DFT results

## Ba4Tl3InBi4 (Cm)
r²SCAN+D4 results
remark: doubtful: it includes the strain energy of another functional's geometry
heat of formation: -0.74 eV atom⁻¹

## AgHgI5Zn (P1)
r2SCAN meta-GGA results
heat of formation: -0.59 eV atom⁻¹

## BaLa2Se3 (P-3m1)
DFT (PBEsol) results
heat of formation: -2.03 eV atom⁻¹

## Mg3ZnSi2S8 (R-3m)
DFT (PBEsol) results
heat of formation: -0.93 eV atom⁻¹